compound & space group & system & theory & remark & result \\
\hline
MgO & - & Pt-for-Mg substitution, minimum-energy configuration at every charge state & r²SCAN & the supercell may bias an open shell's anisotropy; not checked against measurements & biaxial strain coefficient of the formation energy, (001) plane, tensile strain positive, charge state q = 0 -112 meV/%; dE_f/dε (uniaxial stress ∥ [110], tensile ε > 0, q = 0) -53 meV/% \\
gas-phase dissociative electron attachment e⁻ + AsH2(OtBu) → AsH(OtBu) + H⁻ & - & - & CCSD(T)//ωB97X-D3(BJ) & not checked against measurements & thermodynamic threshold (T = 0 K) 2.19 eV \\
gas-phase ion-pair formation e⁻ + ZrCl(OMe)3 → ZrCl(OMe)2⁺ + OCH3⁻ + e⁻ & - & - & PBE0-D3(BJ)//ωB97X-D3(BJ) & not checked against measurements & thermodynamic threshold (T = 0 K) 9.78 eV \\
amorphous multicomponent oxide with In, Ga and Zn cations in a mole ratio of 4:1:1 & - & In atom (bonded to 5 O; to 6 O without the defect; 2.61 Å from the defect) at interstitial H (charge +1; as a hydroxyl; nearest metals Zn at 2.3 Å, In at 2.6 Å, Ga at 2.7 Å, In at 2.7 Å and In at 2.9 Å) & r²SCAN & not checked against measurements; a learned potential made the glass; includes a lasting rearrangement of the glass; without the cell's charged background, about 0.2 eV higher per unit of positive charge; with the core hole its sign may differ & In 1s binding energy shift in the initial-state approximation, relative to the In mean in the pristine film 0.39 eV; ΔE$_B$(In 1s, initial state) with respect to the same site in the defect-free cell 0.37 eV \\
Ni$_3$Ga & Pm$\bar{3}$m & (111) superlattice extrinsic stacking fault, two neighbouring planes each slipped by 1/3[$\bar{1}$$\bar{1}$2] & RPBE on r2SCAN geometries & the same calculation in r2SCAN missed its lab check & planar fault energy 87.5 mJ/m² \\
atomic O adsorbed on Rh(111) precovered with 1.3 (Cp) per nm² & - & 1.57 nm² cell & rev-vdW-DF2 & this method missed its lab check on clean surfaces & energy of formation from H$_2$O(g) and H$_2$(g) 0.21 eV \\
I atom elimination from SiOI upon gas-phase electron capture to leave the SiO⁻ anion & - & - & ωB97M-V//ωB97X-D3(BJ) & not checked against measurements & thermodynamic threshold (T = 0 K) 0.35 eV \\
atomic H adsorbed on bare α-MoO3(010) & - & coverage 0.77 per nm² & ωB97M-V//r2SCAN+rVV10 & not checked against measurements & E$_{ads}$ (negative for stable adsorption) -2.84 eV; adsorption energy relative to ½ H$_2$ -0.49 eV \\
rearranged OH-terminated amorphous InGaZnO$_4$ with 1.7 OH/nm² replaced by Br & - & removal of one surface atom as ZnBr2(g), 1.16 nm² supercell & rev-vdW-DF2//r2SCAN+rVV10 & not checked against measurements; an upper bound; one patch of a glass that a learned potential made & ΔE$_{removal}$ at the most favorable site found, with any ligands drawn from the surface 4.05 eV \\
anatase TiO2 with 4 Zr for Ti in 8 formula units & - & one quasi-random cell, stress-free & GGA-PBEsol & the same calculation in r2SCAN+rVV10 missed its lab check; these methods wrongly put other TiO2 phases below rutile & relative energy (rutile = 0) -78.2 meV per formula unit \\
the (31-44) twin boundary in WC-type WC & - & - & r²SCAN & - & radius of the largest sphere that contains no nucleus 2.02 Å \\
bare Ru(0001) & - & tetraisopropoxohafnium adsorbed on a full inhibitor layer of aniline (bound by aniline → C6H6N* + ½ H2; 1.9 per nm²), less one molecule per cell,, 1.57 nm² cell & optB88-vdW//r2SCAN+rVV10 & not checked against measurements & molecular adsorption energy, E(surface + molecule) − E(surface) − E(molecule) -2.39 eV \\